CuAlS2 (Cmmm); derived from the RPA on formation and cohesion (on PBEsol's orbitals); RPA formation energy per S atom -1.88 eV
Cu3HgS8 (R-3); derived from the RPA on formation and cohesion (on PBEsol's orbitals); RPA formation energy per S atom -0.17 eV
rhombohedral TlCu<sub>3</sub>S<sub>8</sub> (R-3, rhombohedral); derived from the RPA on formation and cohesion (on PBEsol's orbitals); RPA formation energy per S atom -0.19 eV
orthorhombic InS (Pnnm, orthorhombic); derived from the RPA on formation and cohesion (on PBEsol's orbitals); RPA formation energy per S atom -1.27 eV